{"formula": "rhombohedral Y3Se2 (11-20)", "sg": "R-3c", "case": "13.7 Å thick film", "xc": "HSE06", "remark": "doubtful: it includes the strain energy of another functional's geometry", "γ_surf [J m⁻²]": 0.9}
{"formula": "L12 MnPt3", "sg": "Pm-3m", "case": "Si substituting for Mn, 1 in 8", "xc": "PBEsol", "density of states within about 0.4 eV of the Fermi energy [states/eV per atom]": 0.753, "spin polarization near the Fermi level [%]": 31.72, "total magnetic moment per cell [μ_B]": 29.44, "maximum site-projected spin moment [μ_B]": 3.759}
{"formula": "BaSr2Cu", "case": "thin (11-20)-oriented layer, around 9 Å in thickness, indices relative to the ordered structure's axes, outermost Ba exchanged for Eu", "xc": "r2SCAN", "theoretical E_g [eV]": 0.0}
{"formula": "monoclinic Sc3AlO6", "sg": "C2/m", "case": "Ti_Sc (5-fold site), 1/12 substitution", "xc": "r2SCAN", "substitution energy [eV]": 2.0}